First-principles data

1. tetragonal La2RhIr3Ga4 (space group P-4m2): DFT-r2SCAN ρλ figure of merit along the worst transport axis 32.7 ×10⁻¹⁶ Ω m²
2. CsGa(SO4)2 (space group P-3): DFT-r2SCAN hole effective mass in the ab plane 5.7 m0, mh* (∥ c) 3.3 m0
3. Sr3LaCr2Mo2O12 (space group Pm): DFT-HSE06 max abs(m) in Cr atomic spheres 2.35 μB, max abs(m) in Mo atomic spheres 0.98 μB
4. CaLa2HfAs4 (space group P2/m): r2SCAN+rVV10 interband part of Im ε(ω) at a photon energy of 3 eV 9.6, interband part of Im ε(ω) at a photon energy of 5 eV 8.7